First-principles data

B8 BaO, Li at an interstitial site, in the growth regime where the defect forms most readily by r2SCAN with HSE06 band edges → defect formation energy with EF halfway between the VBM and CBM 0.30 eV
tetragonal BaO₃Ti [P4mm], Cl substituting for O, 1b site (0.5, 0.5, 0.04), under growth conditions most favorable to the defect by r2SCAN with HSE06 band edges (remark: further charges may be stable; By its imaginary polar vibration the perfect crystal would distort at 0 K, and these numbers are for the undistorted form) → defect formation energy with EF halfway between the VBM and CBM 0.64 eV
Ge₄Se₃Te [R3m], Se-on-Ge antisite defect, 9b site (0.16, 0.84, 0.33), under growth conditions most favorable to the defect by r2SCAN+rVV10 with HSE06 band edges (remark: further charges may be stable) → defect formation energy with EF halfway between the VBM and CBM 1.24 eV
Ba₂HfO₄ [I4/mmm], Nb substituting for Hf, in the growth regime where the defect forms most readily by r2SCAN with HSE06 band edges → defect formation energy with EF halfway between the VBM and CBM -1.32 eV
2H-WS2 [P63/mmc], P on W's site, in the growth that favours it most by r2SCAN+rVV10 with HSE06 band edges (remark: further charges may be stable) → defect formation energy with EF halfway between the VBM and CBM 2.83 eV
CdCuGaS₃ [Cm], Mn substituting for Cu, in the growth regime where the defect forms most readily by r2SCAN with HSE06 band edges (remark: further charges may be stable) → defect formation energy with EF halfway between the VBM and CBM 0.11 eV
Ca4Si2O7F2 [P21/c], Cl on O's site, site 4e at 0.3 0.54 0.84, in the growth that favours it most by r2SCAN with HSE06 band edges → defect formation energy with EF halfway between the VBM and CBM 0.82 eV
In₄O₁₂Sn₃ [P1], Cr substituting for Sn, 1a (0.4, 0.69, 0.86), allowed μi giving the lowest defect ΔHf by r2SCAN with HSE06 band edges → defect formation energy with EF halfway between the VBM and CBM 0.24 eV
O₄Rb₂TbY [P3̄m1], Rb-on-Tb antisite defect, in the growth regime where the defect forms most readily by r2SCAN with HSE06 band edges (remark: further charges may be stable) → defect formation energy with EF halfway between the VBM and CBM 0.40 eV
HfO₄Ti [P1̄], Ti self-interstitial, in the growth regime where the defect forms most readily by r2SCAN with HSE06 band edges (remark: further charges may be stable) → defect formation energy with EF halfway between the VBM and CBM -1.78 eV
Ba₄Ga₂O₇ [P2₁/c], Ga self-interstitial, in the growth regime where the defect forms most readily by r2SCAN with HSE06 band edges → defect formation energy with EF halfway between the VBM and CBM 1.28 eV
HfO₉Si₃Sr [P6̄c2], Si-on-Hf antisite defect, in the growth regime where the defect forms most readily by r2SCAN with HSE06 band edges → defect formation energy with EF halfway between the VBM and CBM 1.37 eV
orthorhombic O₅TiY₂, Al substituting for Ti, in the growth regime where the defect forms most readily by r2SCAN with HSE06 band edges → defect formation energy with EF halfway between the VBM and CBM 0.20 eV
m-HfO₂, Er substituting for Hf, in the growth regime where the defect forms most readily by r2SCAN with HSE06 band edges → defect formation energy with EF halfway between the VBM and CBM -0.29 eV
B₆CaHfO₁₈Sr₆ [R3̄], Nb substituting for Hf, in the growth regime where the defect forms most readily by r2SCAN with HSE06 band edges (remark: further charges may be stable) → defect formation energy with EF halfway between the VBM and CBM 0.05 eV
LiNbO3-type ZnSnO3 [R3c], Cl on O's site, in the growth that favours it most by r2SCAN with HSE06 band edges (remark: further charges may be stable) → defect formation energy with EF halfway between the VBM and CBM 0.82 eV
BGeLaO₅ [P3₁], Al substituting for Ge, in the growth regime where the defect forms most readily by r2SCAN with HSE06 band edges → defect formation energy with EF halfway between the VBM and CBM 0.18 eV
scheelite-type BaO₄W [I4₁/a], Cl substituting for O, in the growth regime where the defect forms most readily by r2SCAN with HSE06 band edges → defect formation energy with EF halfway between the VBM and CBM 1.14 eV
Mg₂SSe [P3m1], Mn substituting for Mg, Wyckoff 1b, x = 1/3, y = 2/3, z = 0.48, at the chemical potential limit most favourable to the defect by r2SCAN with HSE06 band edges → defect formation energy with EF halfway between the VBM and CBM 0.06 eV
B₆Ba₇O₁₈Zr [R3̄], Ba-on-Zr antisite defect, in the growth regime where the defect forms most readily by r2SCAN with HSE06 band edges (remark: further charges may be stable) → defect formation energy with EF halfway between the VBM and CBM -1.17 eV
MnP4 [Cc], As on P's site, site 4a at 0.2 0.25 0.44, in the growth that favours it most by r2SCAN with HSE06 band edges → defect formation energy with EF halfway between the VBM and CBM 0.27 eV
Bi₆CaO₂₀V₄ [P1̄], Mo substituting for vanadium, 2i site, fractional coordinates 0.06, 0.27, 0.76, growth regime where this defect forms most readily by r2SCAN with HSE06 band edges → defect formation energy with EF halfway between the VBM and CBM -0.26 eV
Li6Ho(BO3)3 [P21/c], Gd on Ho's site, in the growth that favours it most by r2SCAN with HSE06 band edges → defect formation energy with EF halfway between the VBM and CBM 0.10 eV
wurtzite GaN, As substituting for N, in the growth regime where the defect forms most readily by r2SCAN with HSE06 band edges → defect formation energy with EF halfway between the VBM and CBM 3.08 eV
Ca₆HfO₈ [Fm3̄m], Nb substituting for Hf, in the growth regime where the defect forms most readily by r2SCAN with HSE06 band edges → defect formation energy with EF halfway between the VBM and CBM -1.04 eV
BaZn3Sn4O12 [Im-3], Cr on Sn's site, in the growth that favours it most by r2SCAN with HSE06 band edges → defect formation energy with EF halfway between the VBM and CBM 1.30 eV
O₈SnTe₃ [Ia3̄], Sb substituting for Sn, in the growth regime where the defect forms most readily by r2SCAN with HSE06 band edges → defect formation energy with EF halfway between the VBM and CBM -0.43 eV
B₁₀O₂₁Pb₆ [P1̄], Ge substituting for B, 2i site, fractional coordinates 0.44, 0.57, 0.8, growth regime where this defect forms most readily by r2SCAN with HSE06 band edges → defect formation energy with EF halfway between the VBM and CBM 0.96 eV
BiO₃Sc [C2/c], Bi-on-Sc antisite defect, 4c position, (x, y, z) = (0.25, 0.25, 0), growth chemical potentials minimizing the defect's E_form by r2SCAN with HSE06 band edges (remark: further charges may be stable) → defect formation energy with EF halfway between the VBM and CBM 1.24 eV
BBaF₂GaO₃ [P6₃/m], Mg substituting for Ga, in the growth regime where the defect forms most readily by r2SCAN with HSE06 band edges (remark: further charges may be stable) → defect formation energy with EF halfway between the VBM and CBM 0.26 eV
Hf₃O₁₂Y₄ [P1̄], Nb substituting for Hf, 2i site, fractional coordinates 0.49, 0.99, 0.75, growth regime where this defect forms most readily by r2SCAN with HSE06 band edges → defect formation energy with EF halfway between the VBM and CBM -0.54 eV
CaO₆Sc₂Ti [R3], Mn substituting for Sc, 3a (0, 0, 0.22), allowed μi giving the lowest defect ΔHf by r2SCAN with HSE06 band edges (remark: further charges may be stable) → defect formation energy with EF halfway between the VBM and CBM 0.06 eV